Crystal & Method & Remark & Energy change on adsorbing an isolated atom on the surface (negative if bound) [eV] \\
\hline
a single Zn adatom on bare GaAs(110) & r2SCAN+rVV10 & this method missed its lab check on metal adatoms & -1.020 \\